Computed values

LDA+U run on grattarolaite (Fe₃PO₇) [R3m], -1.2% isotropic strain within the (0001) plane (remark: not the ground state; doubtful) finished: hole mass (harmonic mean over directions) = 1.764 m_e
LDA run on rubidium hexafluoroantimonate [R3̄], constrained to the RbAsF₆ lattice (remark: doubtful) finished: hole mass (harmonic mean over directions) = 3.807 m_e
PBEsol run on SnZnCdO₄ [Pmma] (remark: doubtful) finished: hole mass (harmonic mean over directions) = 3.008 m_e
PBE run on CdRbGeAs₂ [P1̄], -2.4% uniaxial deformation along [100] (remark: doubtful) finished: hole mass (harmonic mean over directions) = 0.804 m_e
LDA run on TiSi₃O₈ [Cmmm], -2.4% (100) biaxial strain, out-of-plane dimension fixed finished: hole mass (harmonic mean over directions) = 1.493 m_e
LDA run on TiMg₂GeO₆ [R3] finished: hole mass (harmonic mean over directions) = 1.532 m_e
PBE run on Al₃GaIn₂N₆ [Cm], -3.6% isotropic strain within the (001) plane (remark: doubtful) finished: hole mass (harmonic mean over directions) = 1.058 m_e
LDA run on ordered Cd₀.₅Zn₀.₅S [P4̄m2], +1% uniaxial deformation along [110] finished: hole mass (harmonic mean over directions) = 0.301 m_e, energy relative to the unstrained cell = 0.254 meV/atom, uniaxial stress, positive in tension = 0.430 GPa
r2SCAN+D3(BJ) run on ordered Ge₀.₅Si₀.₅C [P6̄m2] finished: hole mass (harmonic mean over directions) = 0.540 m_e
PBEsol+D3 run on ordered ZnTe₀.₂₅Se₀.₇₅ [P4̄3m] finished: hole mass (harmonic mean over directions) = 0.219 m_e, shear modulus (Hill average) = 22.36 GPa, Young's modulus (Hill average) = 60.51 GPa, elastic constant C11 = 87.07 GPa, elastic constant C12 = 59.48 GPa
RPBE run on LaYAl2O6 [P4/mmm] (remark: doubtful) finished: hole mass (harmonic mean over directions) = 0.880 m_e
r²SCAN run on ordered Ge₀.₇Si₀.₃ [Imm2] finished: hole mass (harmonic mean over directions) = 0.122 m_e